rev-vdW-DF2 run on TiCl3(ads) on TiN(100) with N/Ti termination finished: shortest bond from adsorbate Ti to surface N = 1.94 Å, shortest bond from adsorbate Ti to surface Ti = 2.80 Å, shortest bond from adsorbate Cl to surface Ti = 2.58 Å, Ti-Cl bond length within the adsorbate = 2.33 Å